{"compound": "CaYIrRh3", "space_group": "R3m, no. 160", "system": "+2.4% shear strain between [0001] and [1-100]", "method": "mBEEF", "density of electronic states g(E) within roughly 0.2 eV on either side of the Fermi level [states/eV per atom]": 0.779, "energy difference ΔE with respect to the unstrained lattice [meV per atom]": 1.830, "σ_shear [GPa]": 1.364}
{"compound": "YRuSi", "space_group": "P-6m2", "method": "GGA-PBEsol", "single-crystal elastic constant C13 [GPa]": 105.8, "single-crystal elastic constant C33 [GPa]": 78.74, "single-crystal elastic constant C44 [GPa]": 46.52, "polarization-averaged intraband plasma energy [eV]": 4.257, "free-carrier plasma energy in the ab plane [eV]": 4.397, "bare c-axis plasma frequency ωp,c [eV]": 3.961}
{"compound": "Sn2Si3Ge3", "space_group": "Pm", "system": "+1% uniaxial strain along [001]", "method": "HSE", "theoretical band gap [eV]": 0.5}
{"compound": "TiMo", "space_group": "Imma, no. 74", "method": "optB88-vdW", "theoretical band gap [eV]": 0.0}
{"compound": "TiNi5Sb", "space_group": "P4/mmm", "method": "GGA-PBEsol", "remark": "without LO-TO splitting", "top zone-centre optical mode [cm⁻¹]": 296}
{"compound": "SrAg2Au2", "space_group": "I4/mmm, no. 139", "method": "r2SCAN+rVV10", "remark": "doubtful: it includes the strain energy of another functional's geometry", "formation energy [eV per atom]": -0.4}
{"compound": "Na2YGaS4", "space_group": "I-4, no. 82", "method": "HSE", "theoretical band gap [eV]": 4.1}
{"compound": "Sr2Cu2MgO2Se2", "space_group": "I4/mmm, no. 139", "method": "MN15", "theoretical band gap [eV]": 4.1}